DFT results

[rMS-RPBEl] TiHfGe (P4/nmm), (110) biaxial strain, ε = +2%: calculated band gap = 0.00 eV